Computed values

1. rubidium cadmium chloride in P6_3/mmc, no. 194: rev-vdW-DF2 (remark: doubtful) hole effective mass mh* harmonically averaged over directions 1.219 mₑ
2. AuCuGa2O4 in P-6m2, no. 187: LDA (VWN) (remark: doubtful: the gap is so narrow that the bands may be inverted) hole effective mass mh* harmonically averaged over directions 0.409 mₑ
3. Cs2SnCl3Br in I4mm: GGA-PBEsol hole effective mass mh* harmonically averaged over directions 0.197 mₑ
4. MgZn3Se4 in Pmm2: TM hole effective mass mh* harmonically averaged over directions 0.324 mₑ
5. CdAlPSe in R3m, no. 160: r²SCAN hole effective mass mh* harmonically averaged over directions 0.345 mₑ, Voigt–Reuss–Hill shear modulus 31.06 GPa, E_Hill 81.09 GPa, elastic stiffness c11 112.8 GPa, elastic stiffness c12 44.17 GPa
6. Pb2SrS3 in P-3m1: r²SCAN hole effective mass mh* harmonically averaged over directions 0.307 mₑ
7. CuHg2ScTe4 in Cm, no. 8: r²SCAN (remark: doubtful) hole effective mass mh* harmonically averaged over directions 0.665 mₑ
8. NaAg2ScCl6 in R-3, no. 148: PBEsol+SOC hole effective mass mh* harmonically averaged over directions 7.019 mₑ